Simulation summary

a free-standing (101) film of 5 cation layers cut from monoclinic (P21/c) HfO2, bare by HSE06 on r2SCAN+rVV10 geometries (remark: this method missed its lab check; the k-mesh can miss a band edge) => ionisation energy I from bulk Ev at the face with higher E_vac 8.12 eV, IE from the bulk valence band edge (lower-E_vac face) 7.37 eV
vacuum-separated ZrO2 (-101) slab containing 8 cation layers and constructed from the monoclinic structure (space group P21/c), unpassivated by HSE06 on r2SCAN+rVV10 geometries (remark: not checked against measurements; the k-mesh can miss a band edge) => energy from the valence band maximum to the vacuum level (average of both surfaces) 7.41 eV, electron affinity referenced to the mean vacuum level of the two surfaces 1.96 eV, theoretical energy gap (counting any surface states) 5.4 eV
vacuum-separated HfO2 (-111) slab containing 6 cation layers and constructed from the monoclinic structure (space group P21/c), bare, doped with 1 Zr for Hf per 44 Å² cell, dopants in the middle layers by r2SCAN+rVV10 (remark: not checked against measurements; the k-mesh can miss a band edge) => ionization energy of the surface with the higher vacuum level 6.85 eV, lower of the two faces' vacuum levels minus the valence band edge energy 6.82 eV, electron affinity Eea of the termination with the higher vacuum energy 2.76 eV, electron affinity (E_vac − EC), lower-E_vac surface 2.73 eV, theoretical energy gap (counting any surface states) 4.1 eV
suspended 6-cation-layer-thick TiO2 membrane cut parallel to the (001) plane of anatase (I41/amd), both in-plane lattice parameters strained by +2%, bare faces by one-shot HSE06 on r2SCAN+rVV10 orbitals and geometries (remark: not checked against measurements; the k-mesh can miss a band edge) => energy from the valence band maximum to the vacuum level (average of both surfaces) 7.35 eV